Q: What does ωB97X-D3(BJ) give for the transition state of the gas-phase protolysis SiBr2(OCH3)2 + CH3OH → SiBr(OCH3)3 + HBr (singlet path)?
A: The breaking Si–Br bond length is 2.72 Å, the breaking-bond Si-Br MBO is 0.54, the breaking H–O bond length is 1.02 Å, the breaking-bond H-O MBO is 0.75, the incipient Si–O bond distance is 1.79 Å and the Mayer bond order of the forming Si-O bond is 0.79.

Q: What does RPBE ΔSCF on r2SCAN+rVV10 geometries give for a C atom (in C5MoO5; bonded to O and Mo) of reacted Mo(CO)6 (split into C5MoO5 (on Pt) and CO (on Pt)) on clean (111) surface of platinum (surface concentration Γ = 0.94 nm⁻²) (remark: its lab check passed, but had no case like this; other products may be lower; a charge-transfer final state, so the main line may lie higher)?
A: The C 1s binding energy (referenced to the Fermi level, calibrated to one measured line) is 285.64 eV.

Q: What does DFT-HSE06 give for the C-Sn pair (C(O)–Sn(Hf)) in monoclinic hafnium oxide (P2_1/c) (charge +1, spin 1/2, on the O site with 3 Hf at a mean 2.08 Å, about C1 symmetry, nucleus: Hf with 6 O at 2.04 to 2.17 Å and 1 C at 2.33 Å, 2.33 Å from the atom with the most spin) (remark: this charge is never the stable one; the isotropic part lacks core polarization)?
A: The Hf-177 isotropic HFCC is 5.46 MHz and the dipolar ¹⁷⁷Hf hyperfine coupling constant T (A∥ = a_iso + 2T) is 10.3 MHz.

Task: estimate the HSE06 on r2SCAN geometries result for a Zn atom (bonded to 4 O; 3.77 Å from the defect) at an O vacancy holding two H (charge +2; as one H on metal and a hydroxyl; the missing O was bonded to 4 Zn; nearest metals Zn at 1.9 Å, Zn at 1.9 Å, Zn at 2.0 Å, Zn at 2.0 Å and Ga at 3.6 Å) in amorphous indium gallium zinc oxide with an atomic ratio of In:Ga:Zn = 5:1:6 (remark: such values missed their lab check; a learned potential made the glass).
Answer: ⁶⁷Zn quadrupole coupling constant (C_Q) 9.7 MHz